Simulation summary

Mo7O24WY8 (P1), gap: HSE06, wavelength: 589, thickness: 500 by r²SCAN+U with independent particles and HSE06's gap, where absorption reaches 1 per μm (remark: 0.32 eV above the gap) => photon energy at which the absorption coefficient reaches 1 μm⁻¹ 2.53 eV
BiLiSr4Te3 (Pbcm), gap: HSE06, wavelength: 589, thickness: 500 by r²SCAN with independent particles and HSE06's gap, where absorption reaches 1 per μm (remark: 0.39 eV above the gap) => photon energy at which the absorption coefficient reaches 1 μm⁻¹ 2.20 eV
Ca7O48Ta16Te (I-42m), gap: HSE06, wavelength: 589, thickness: 500 by r²SCAN with independent particles and HSE06's gap, where absorption reaches 1 per μm (remark: 1.87 eV above the gap) => photon energy at which the absorption coefficient reaches 1 μm⁻¹ 3.77 eV